Computed values

## C5Mo2Si3(010) surface (Imm2), 7.6 Å slab
r²SCAN+SOC results
work function φ: 5.1 eV